DFT results

Zn2Sc6O (Fm-3m) / HSEsol / lowest ω<sub>opt</sub>(Γ) (< 0 if imaginary) -63.63 cm-1
Cu<sub>2</sub>CdSiSTe<sub>2</sub>Se (Cm) / r2SCAN meta-GGA / ΔE<sub>f</sub> -0.36 eV per atom
PdSnTe (F-43m) / HSE06 hybrid DFT / ΔE<sub>f</sub> -0.42 eV per atom
calcium orthogermanate (Fddd) / r2SCAN meta-GGA (remark: without LO-TO splitting) / highest Γ-point phonon frequency 764 cm-1
Mg<sub>5</sub>Se<sub>2</sub>Te<sub>3</sub> (I-4m2) / rMS-RPBEl / calculated minimum direct energy gap 2.696 eV
Zr<sub>2</sub>Sn<sub>3</sub>S<sub>7</sub>Se<sub>3</sub> (P3m1) / r2SCAN+D3(BJ) / calculated electronic band gap 0.85 eV
Ba<sub>3</sub>Sc<sub>2</sub>Cu<sub>2</sub>O<sub>5</sub>S<sub>2</sub> (I4/mmm), [001] axis strained uniaxially by -1.5% / r2SCAN+D3(BJ)-ATM / V/N 16.3 A^3/atom
AgPbTeF (P4/nmm) / mBJ / electron band mass 0.33 m0